Calculated properties

## Y9Ga5S21 (P63), (10-12) surface
r²SCAN results
remark: perhaps lowered by a distortion
surface energy: 0.67 J/m²